Calculated properties

| formula | space group | case | theory | remark | result |
|---|---|---|---|---|---|
| bilayer of WSSe (Se-W-S from the bottom) on WSSe (S-W-Se from the bottom) midway between AbA BcB and AbA CaC stacking | - | notation starts at the bottom, capitals mark anions, charge added by symmetric dual gating, carriers thermalized at 300 K, structure kept fixed | LDA | not checked against measurements | change in electronic free energy on switching from AbA BcB stacking at a fixed doping of 3×10¹³ holes per square centimetre 16.88 meV per unit cell; change in electronic free energy on switching from AbA BcB stacking at a fixed doping of 1×10¹³ holes per square centimetre 16.43 meV per unit cell; change in electronic free energy on switching from AbA BcB stacking at a fixed doping of 0.3×10¹³ holes per square centimetre 16.20 meV per unit cell; electronic free energy relative to AbA BcB stacking with no carriers 16.08 meV per unit cell; ΔF_el relative to AbA BcB stacking (n_e = 0.3×10¹³ cm⁻²) 16.07 meV per unit cell; ΔF_el relative to AbA BcB stacking (n_e = 1×10¹³ cm⁻²) 16.03 meV per unit cell |
| Fe single atom + V_Se(top) in free-standing 1H-MoSe2 monolayer | - | in its adsorbed configuration, reached from the upper face | r²SCAN+rVV10 | this method missed its lab check | out-of-plane position relative to the sheet center plane 1.72 Å |
| vapor-phase elimination of atomic F from NbF2Cl to give NbFCl | - | - | CCSD(T)//ωB97X-D3(BJ) | not checked against measurements | ΔE_diss(0 K) 5.86 eV |
| 4H-SiC(0001) slab with one H atom bonded to each top-layer Si atom | - | surface Si atom (bonded to H and 2 C, and to O of the adsorbate; 0.3 Å above the adsorbate-free surface's top heavy atom) beside adsorbed atomic O, surface coverage 1.02 nm⁻² | r²SCAN ΔSCF on r²SCAN+rVV10 geometries | at best metastable, as a reacted form is lower; a bond of the surface opens | Si 2p3/2 core-level binding energy (CLBE, from the surface's pre-adsorption vacuum level, aligned to one measured peak) 105.71 eV; Si 2p3/2 CLS relative to the substrate component 0.08 eV; Si 2p3/2 core-level shift excluding final-state screening, relative to the same line of the substrate -0.38 eV; final-state contribution to the Si 2p3/2 core-level shift relative to the substrate peak 0.46 eV |
| cubic diamond (carbon) | - | substitutional Ru dopant (Ru_{C}) | HSE06 | - | zero-phonon energy for hole capture at a centre of charge -1 4.92 eV; Franck–Condon shift for hole capture at charge -1 0.35 eV; average phonon energy ⟨ħω⟩ for hole trapping at a defect of charge -1 89 meV; lower bound on the Huang–Rhys factor S for hole capture in charge state -1 3.9; classical energy barrier for hole capture by multiphonon emission at charge -1 15.03 eV; PL peak position for radiative hole capture by the -1 charge state 4.57 eV |
| Cl-terminated Si(100)-(2×1) (one Cl per dimer atom) | - | etch step (*O)(*Si)(*SiCl)SiCl + Cl2(g) → (*O)(*Si)SiCl2 + *SiCl2 (Cl2 breaking the Si-Si dimer bond; O inserted in one of its back bonds), A_cell = 1.18 nm² | r²SCAN+rVV10 | its k-points omit Γ, so the gap may be too wide; the molecule's second half may instead land elsewhere or escape | calculated bandgap of the thin slab with surface states in the adsorbed-product configuration 1.67 eV |
| the gas-phase dissociation ZnMe(SiH3)⁻ → ZnMe + SiH3⁻ | - | - | ωB97M-V//ωB97X-D3(BJ) | not checked against measurements; the ion is at best metastable | reaction energy for dissociation at 0 K 1.49 eV |
| Fe + Sn system (two neutral atoms in free space) | - | lowest state found, V(r)/(Z_1Z_2e²/4πε_0r) | scalar-relativistic r²SCAN | not checked against measurements | Coulomb screening factor for atoms 1.3 Å apart 0.00291; Coulomb screening factor for atoms 1.4 Å apart 0.00199; Coulomb screening factor for atoms 1.5 Å apart 0.00133; Coulomb screening factor for atoms 1.6 Å apart 0.000875; Coulomb screening factor for atoms 1.8 Å apart 0.000279; Coulomb screening factor for atoms 2 Å apart -4.85e-05 |
| hydroxylated (-111) face of monoclinic-phase HfO2 bearing 2.3 terminal and 2.3 bridging OH groups per square nanometer | - | N atom (in C6H18N3Zr; bonded to 2 C and Zr, and to Hf of the surface; one of 2 alike) of the adsorbed product of the step O-H* + Zr(NMe2)4 → O-Zr(NMe2)3* + HNMe2, surface coverage 0.76 nm⁻² | PBEsol ΔSCF on r²SCAN+rVV10 geometries | not checked against measurements; the product may have lower forms | N 1s core-level shift relative to N bonded to 2 C and Zr in gas-phase Zr(NMe2)4 0.16 eV |
| the reaction RuO* → Ru* + O* on Ru(10-11) | - | - | r²SCAN+rVV10//rev-vdW-DF2 | the same calculation in rev-vdW-DF2 missed its lab check | activation energy from the adsorbed reactant 0.25 eV |
| tungsten disilicide | I4/mmm | C11b crystal, shear plane (001), shear direction [100], cell otherwise free to relax | PBEsol | - | shear component of the Cauchy stress at an imposed shear strain of 21% 36.6 GPa |
| uncovered (111) face of copper | - | C atom (bonded to 3 H and Al; one of 2 alike) of intact adsorbed AlMe3, surface coverage 1.14 nm⁻² | RPBE ΔSCF on r²SCAN+rVV10 geometries | its lab check passed, but had no case like this | Fermi-referenced C 1s XPS binding energy calibrated to a single measured peak 282.96 eV |
| polar o-Hf0.5Zr0.5O2 with 6.25% of the cations replaced by Sb and 1.56% of the O sites left vacant as compensation | - | cell and ions relaxed to zero stress, single Hf15Zr15Sb2O63 SQS cell | PBEsol | not checked against measurements | Hill average of the bulk modulus, K_H 197 GPa; shear modulus G (VRH) 99 GPa |
| amorphous In-Ga-Zn oxide (In:Ga:Zn = 2:1:2) | - | Ga atom (bonded to 4 O; 3.51 Å from the defect) at an O vacancy holding one H (charge -1; as H on metal; the missing O was bonded to 1 In, 1 Ga and 1 Zn; nearest metals Ga at 1.8 Å, Zn at 2.0 Å, In at 2.5 Å, Zn at 3.0 Å and Zn at 3.3 Å) | LAK on r²SCAN geometries | such values missed their lab check; a learned potential made the glass; it may ionize in a larger cell; metals trap two of the electrons, and in HSE06 such forms are almost never as stable as charge +1; includes a lasting rearrangement of the glass | ⁷¹Ga quadrupolar coupling constant C_Q -7.6 MHz |
| reaction cyclo[CH(SiH2)CHCHCHCH]* → cyclo[CH(SiH)CHCHCHCH]* + H* on Si-terminated hexagonal MoSi2(10-11) | - | - | RPBE//rev-vdW-DF2 | not checked against measurements | reaction energy relative to isolated adsorbed species, without coadsorbate interactions -0.58 eV |
| [InF3(H2O)4] in water | - | pentagonal-bipyramidal environment, total spin 0 | ωB97M-V/SMD//B3LYP-D4 with no outer waters | - | lowest In–F Wiberg bond index 0.38; maximum In–F bond order (Wiberg) 0.45; lowest In–O(H2O) WBI 0.21; largest In–water Wiberg bond order 0.23 |
| beryllium oxide | P63mc | (0001) intrinsic stacking fault with ...ABABCACA... stacking, ε_⊥ = +3% (tension positive), energies as enthalpies at the resulting constant normal stress, period 50 Å | TASK on r²SCAN geometries | not checked against measurements | calculated band gap reduction 0.084 eV; valence-band offset relative to the perfect crystal (positive when the edge is higher) 0.055 eV; conduction-band-edge shift with respect to the defect-free crystal, ΔE_CBM -0.030 eV |
| N on O's site in amorphous In-Ga-Zn oxide (In:Ga:Zn = 10:1:1) | - | at an O site originally bonded to In at 2.11 Å, In at 2.18 Å, In at 2.20 Å, In at 2.44 Å | HSE06 | a learned potential made the glass; not checked against measurements, and a related check on crystals missed; one site in one model | energy change on filling the oxygen vacancy from ½N2 (charge 0 before and -1 after, Fermi level at the conduction band edge, negative if favourable) 1.04 eV; energy change on filling the oxygen vacancy from ½N2 (charge +2 before and -1 after, Fermi level at the conduction band edge, negative if favourable) 1.65 eV |
| second transition state in the aqueous cleavage of the Si-C bond of SiF3-CH3 (a cluster model of a low-k organosilicate) by F⁻ | - | 3 further explicit waters, etchant at 1 mol/L, associative path; at this point: Si-C breaks and H transfer | B3LYP-D4/C-PCM | - | d(Si–C) for the bond to the leaving group 2.161 Å; imaginary-mode frequency ν_i (magnitude) 1514 1/cm |
| low-density non-crystalline InGaZnO4 (mass density 4.75 g/cm³) | - | O atom (bonded to 2 In, 1 Ga and 1 Zn; 3.90 Å from the defect) at interstitial H (charge -1; as H on metal; nearest metals In at 1.8 Å, Ga at 2.8 Å, In at 3.1 Å, In at 3.1 Å and Zn at 3.2 Å) | r2SCAN | such values missed their lab check; a learned potential made the glass; usually not the lowest form at this charge | C_Q(¹⁷O) -2.31 MHz; quadrupole asymmetry parameter η 0.83 |
| the gas-phase dissociative electron attachment e⁻ + GaF(OH)2 → GaF(OH)⁻ + OH | - | - | B2GP-PLYP-D3(BJ)//ωB97X-D3(BJ) | not checked against measurements | thermochemical threshold at 0 K 1.86 eV |
| iridium | Fm-3m | P diffusing interstitially | r2SCAN | not checked against measurements; the small cell strains the interstitial, raising its energy; the small cell strains the saddle, raising its energy | classical energy barrier to three-dimensional migration (no ZPE) 2.28 eV; migration energy for three-dimensional diffusion including zero-point energy 2.26 eV |
| the reaction Al(N(CH3)2)(C2H5)2* → Al(N(CH3)2)(C2H5)* + C2H5* on Al-terminated Al3Ti(110) | - | - | rev-vdW-DF2 | this method puts whole depositions too far uphill | reaction energy relative to isolated adsorbed species, without coadsorbate interactions -0.18 eV |
| wurtzite GaN co-doped with Be (4.17% of cation sites) and Ti (4.17% of cation sites) | - | cell and ions relaxed to zero stress, single Ga44Be2Ti2N48 SQS cell | r²SCAN+rVV10 | this method missed its lab check | high-frequency dielectric constant perpendicular to the c axis 5.49; high-frequency dielectric constant parallel to the c axis 5.68 |
| the aqueous cleavage of the Al-O bond of AlF2(H2O)-OAl(OH)2(H2O) (a cluster model of Al2O3) by H3PO4 | - | 3 further explicit waters, etchant at 1 mol/L, a path on which the metal first binds the new group | ωB97M-V/SMD//B3LYP-D4 | this method missed its lab check; the metal has fewer neighbors than in many solids, so may react far more easily than its film; the metal may hold too few waters; ωB97M-V's barriers on metals are below measured ones; forms with a further bridge, which can be much lower, were left out | gas-phase electronic energy component of the Gibbs free energy of activation at 25 °C 22.3 kJ mol⁻¹; continuum solvation term of the activation Gibbs energy ΔG‡ at 25 °C 16.1 kJ mol⁻¹; contribution of the zero-point energy change to the free energy of activation at 25 °C -3.7 kJ mol⁻¹; thermal enthalpy part of the Gibbs energy barrier at 25 °C -1.7 kJ mol⁻¹; −TΔS‡ at 25 °C 2.4 kJ mol⁻¹ |
| sinoite (disilicon dinitride oxide) | - | H–vacancy defect pair (H_{i}–Vac_{O}), charge -2, spin 1/2, about C1 symmetry, nucleus: Si with 3 N at 1.79 to 1.83 Å and 1 Si at 2.29 Å, 2.29 Å from the atom with the most spin | HSE06 | the isotropic part lacks core polarization | ²⁹Si a_iso -120 MHz; ²⁹Si anisotropic HFCC A_aniso (A∥ = A_iso + 2A_aniso) -19.5 MHz |
| the gas-phase reaction Si(SiH3)Cl3 → Si(SiH3)Cl2 + Cl | - | - | a collision-limit estimate on CCSD(T)//PBE0-D3(BJ) | not checked against measurements | log10(k∞,max/s⁻¹) at 200 °C -31.3; log10(k∞,max/s⁻¹) at 300 °C -22.8; log10(k∞,max/s⁻¹) at 400 °C -16.8 |
| aqueous [WO2(C6H6O7)(OH)]⁻ | - | octahedral, singlet, ligand bound by 1 alcohol O and 2 carboxyl O, protonated at carboxyl O ×2; ligand, in any protonation state: citrate | B3LYP-D4/C-PCM with 12 explicit outer waters | - | mean bond length from W to the ligand's alcohol O 1.956 Å; average W–O(carboxyl) bond length 2.270 Å; average W–O(oxo) bond length 1.757 Å; mean tungsten–oxygen distance for coordinated OH⁻ 1.896 Å; count of donated hydrogen bonds to outer-sphere water 3; number of H-bonds accepted by the solute from the outer waters 8 |
| gas-phase dissociative ionization e⁻ + SiMe3(iPr) → SiMe2(iPr)⁺ + CH3 + 2 e⁻ | - | - | PBE0-D3(BJ)//ωB97X-D3(BJ) | not checked against measurements | thermochemical threshold at 0 K 9.91 eV |
| gaseous Fe(iPr-amd)2 | - | iPr-amd: N,N'-diisopropylacetamidinato | ωB97M-V//PBE0-D3(BJ) | - | ground-state spin multiplicity (2S+1) 5 |
| aluminum nitride | - | substitutional Ag on the Al site (Ag_{Al}), minimum-energy configuration at every charge state | HSE06 | not checked against measurements | relaxation volume in charge state -2 with the Fermi level at the valence band maximum 11.4 Å3; relaxation volume ΔV_rel of the -2 charge state, Fermi energy at the conduction band edge -2.6 Å3; dE_f/dε_∥ ((001) biaxial strain, tension positive, charge state -2, E_F = E_VBM) -431 meV/%; slope of defect formation energy vs. tensile strain, uniaxial stress along [100], charge -2, Fermi level at the valence band edge -153 meV/% |
| first transition state in the aqueous cleavage of the Si-O bond of Si(OH)3-OB(OH)2 (a cluster model of borosilicate glass) by OH⁻ | - | 3 further explicit waters, etchant at 1 mol/L, associative path; at this point: Si-O forms and H transfer | ωB97M-V/SMD//B3LYP-D4 | - | Wiberg bond order between the central Si and the leaving O 0.64; intrinsic atomic orbital (IAO) charge on the Si center 1.88 e; IAO charge q(O) of the leaving atom -0.88 e; Si-O Wiberg bond order (forming bond) 0.36 |